In2AlNAs2 [No. 164] was studied in OFR2, where its E_f equals 0.00 eV/atom.
Within PBEsol, SrTiV2O8 [No. 164] (+1.2% isotropic strain within the (11-20) plane) is found to have a me* of 1.04 m₀.
Mg5HgSTe5 [Pmm2] (on the lattice of Cd5HgSTe5) was studied in HSE06, where its calculated bandgap equals 1.93 eV.
Mg2PN3 [Cmc21] (+1.5% uniaxial strain along [001]) was studied in PBEsol, where its threshold energy for strong absorption (10 per micrometer) equals 4.921 eV, its power reflection coefficient at 589 nm equals 13.65 %, its index of refraction at 589 nm equals 2.172, its extinction coefficient at 589 nm equals 0.000, its index of refraction at 193 nm equals 2.554 and its extinction coefficient at 193 nm equals 0.953.